InGaAsP (space group R3m), electrons
functional: r2SCAN+SOC
remark: The undoped crystal's own electrons and holes change the coefficient by 10 μV/K or more up to 10¹⁸ per cm³ at 600 K and up to 10¹⁹ at 900 K, and the second set's often at heavier doping and lower temperature too. Those values hang on the gap, and on giving electrons and holes the same relaxation time. r2SCAN usually makes a gap too narrow. HSE06 gives these bands a gap of 0.61 eV
largest ratio of power factor to scattering time at 300 K with a thermopower of at least 100 μV/K in magnitude: 0.98 ×10¹⁰ W/(m K² s)
largest ratio of power factor to scattering time at 600 K with a thermopower of at least 100 μV/K in magnitude: 3.4 ×10¹⁰ W/(m K² s)

AuAsO3 (space group C2/m)
functional: HSE06+SOC
intrinsic S at T = 300 K (DOS scattering model): -447 uV/K
intrinsic S at T = 600 K (DOS scattering model): -263 uV/K
intrinsic S at T = 900 K (DOS scattering model): -201 uV/K

La3MoN5 (space group I4/mcm), holes
functional: HSE06+SOC
S (900 K, doping 1e+18 cm⁻³): 775 uV/K
S (900 K, doping 1e+19 cm⁻³): 579 uV/K
S (900 K, doping 1e+20 cm⁻³): 381 uV/K
S (900 K, doping 1e+21 cm⁻³): 184 uV/K

Sc5Pd4Si6 (space group Immm)
functional: r²SCAN
average linear thermal expansion coefficient at 100 K: 5.7 10⁻⁶/K
average linear thermal expansion coefficient at 200 K: 9.1 10⁻⁶/K
average linear thermal expansion coefficient at 300 K: 10.3 10⁻⁶/K
average linear thermal expansion coefficient at 400 K: 10.8 10⁻⁶/K
average linear thermal expansion coefficient at 500 K: 11.0 10⁻⁶/K
average linear thermal expansion coefficient at 700 K: 11.2 10⁻⁶/K

monoclinic MgCrO₄ (magnesium chromate(VI)) (space group C2/m, No. 12), p-type conduction
functional: HSE06+SOC
remark: The holes are so heavy that they may hop rather than move in bands, which the calculation assumes
S (300 K, doping 1e+18 cm⁻³): 763 uV/K
S (300 K, doping 1e+19 cm⁻³): 565 uV/K
S (300 K, doping 1e+20 cm⁻³): 366 uV/K
S (300 K, doping 1e+21 cm⁻³): 166 uV/K

orthorhombic Ba₆Mg₇H₂₆ (space group Immm, No. 71), p-type conduction
functional: r2SCAN+SOC
S (300 K, doping 1e+18 cm⁻³): 634 uV/K
S (300 K, doping 1e+19 cm⁻³): 436 uV/K
S (300 K, doping 1e+20 cm⁻³): 238 uV/K
S (300 K, doping 1e+21 cm⁻³): 42 uV/K

Ba2ZnWO6 (space group Fm-3m), holes
functional: r2SCAN+SOC
S (900 K, doping 1e+18 cm⁻³): 854 uV/K
S (900 K, doping 1e+19 cm⁻³): 655 uV/K
S (900 K, doping 1e+20 cm⁻³): 457 uV/K
S (900 K, doping 1e+21 cm⁻³): 261 uV/K

cubic YPd₂Sb (space group Fm3̄m, No. 225), Pd 3d, reference: palladium, in space group 225
functional: r²SCAN
BE relative to EF: 336.40 eV
XPS binding energy shift: 1.32 eV
initial-state contribution to the binding energy shift: 0.46 eV
final-state relaxation component of ΔBE: 0.86 eV

triclinic SrSi₇P₁₀ (space group P1, No. 1), p-type conduction
functional: HSE06+SOC
S (900 K, doping 1e+18 cm⁻³): 689 uV/K
S (900 K, doping 1e+19 cm⁻³): 500 uV/K
S (900 K, doping 1e+20 cm⁻³): 302 uV/K
S (900 K, doping 1e+21 cm⁻³): 106 uV/K

hexagonal elpasolite Cs2NaAlF6 (space group R-3m), electrons
functional: r2SCAN+SOC
S (900 K, doping 1e+18 cm⁻³): -540 uV/K
S (900 K, doping 1e+19 cm⁻³): -343 uV/K
S (900 K, doping 1e+20 cm⁻³): -160 uV/K

NiO2 (space group R-3m), at 600 K
functional: r2SCAN+U+rVV10
intragranular κ_lat along the a axis (grain size 100 nm): 98 W/m·K
intragranular κ_lat along the b axis (grain size 100 nm): 98 W/m·K
c-axis lattice thermal conductivity of a single 100 nm grain: 1.5 W/m·K

Ag2TeS (space group Cmc21), holes
functional: r2SCAN+SOC
remark: The undoped crystal's own electrons and holes change the coefficient by 10 μV/K or more up to 10²⁰ per cm³ at 300 K, up to 10²⁰ at 600 K and up to 10²¹ at 900 K, and the second set's often at heavier doping and lower temperature too. Those values, of which some even have their sign reversed, hang on the overlap, and on giving electrons and holes the same relaxation time. r2SCAN can close a real gap. HSE06 gives these bands no gap
S (300 K, doping 1e+18 cm⁻³): -17 uV/K
S (300 K, doping 1e+19 cm⁻³): -16 uV/K
S (300 K, doping 1e+20 cm⁻³): -16 uV/K
S (300 K, doping 1e+21 cm⁻³): 15 uV/K

MgCd3Se4 (space group P-43m)
functional: r2SCAN+rVV10
remark: without LO-TO splitting
ω_max(Γ): 282 cm^-1

rhombohedral Mg₃Ni₅O₈ (space group R3̄m, No. 166)
functional: r2SCAN+U
phonon contribution to the Helmholtz free energy (T = 50 K): 65 meV atom⁻¹
phonon contribution to the Helmholtz free energy (T = 100 K): 65 meV atom⁻¹
phonon contribution to the Helmholtz free energy (T = 200 K): 59 meV atom⁻¹
phonon contribution to the Helmholtz free energy (T = 298 K): 45 meV atom⁻¹
phonon contribution to the Helmholtz free energy (T = 600 K): -33 meV atom⁻¹
phonon contribution to the Helmholtz free energy (T = 1000 K): -193 meV atom⁻¹

Ge4Se3S (space group Pmn21)
functional: r²SCAN
maximum clamped-ion Pockels coefficient: 8.50 pm/V

Cu2SiS3 (space group Cmc21)
functional: r²SCAN
root-mean-square displacement of Cu along one axis at 298 K: 0.117 Å
root-mean-square displacement of Si along one axis at 298 K: 0.081 Å
root-mean-square displacement of S along one axis at 298 K: 0.087 Å